Calculated properties

methyl-functionalized amorphous SiO₂ (model of SiOCH) with 2.8 Si-CH₃/nm² and 1.4 OH/nm², H2 adsorbed on a full inhibitor layer of (diethylamino)trimethylsilane (bound by SiMe3(NEt2) + H* → SiC3H9* + C4H11N; 0.7 per nm²), 1.45 nm² surface unit cell, gas-phase pressure of 10 Pa by transition-state theory on optB88-vdW//r²SCAN+rVV10 (remark: r2SCAN+rVV10 missed its lab check on layers' densities and losses; one patch of a glass that a learned potential made; the slab may have a lower form) → log10 of the equilibrium site occupancy (fraction of sites) by the intact molecule at 250 °C, neglecting reactions -7.3
Ru(0001) (clean surface), dicarbonyl(cyclopentadienyl)(ethyl)ruthenium adsorbed on a full inhibitor layer of (dimethylamino)trimethylsilane (bound by SiMe3(NMe2) → SiC5H14N* + ½ H2; 1.9 per nm²), 1.57 nm² surface unit cell, gas-phase pressure of 10 Pa by transition-state theory on rev-vdW-DF2//r²SCAN+rVV10 (remark: not checked against measurements; with estimated vibrations) → log10 of the equilibrium site occupancy (fraction of sites) by the intact molecule at 250 °C, neglecting reactions -10.4